Computed values

tetragonal Zn4AuPd3 [P4/mmm], (110) surface plane, thickness t = 8.2 Å; vdW-DF2; computed Eg 0.00 eV